First-principles data

Within r2SCAN, Co2NiInC [P4/mmm] is found to have a partial DOS of Co 3d states at EF per eV and Co atom of 1.02, a partial DOS of Ni 3d states at EF per eV and Ni atom of 0.36, a partial DOS of In 5s states at EF per eV and In atom of 0.017, a partial DOS of In 5p states at EF per eV and In atom of 0.15 and a partial DOS of C 2p states at EF per eV and C atom of 0.12.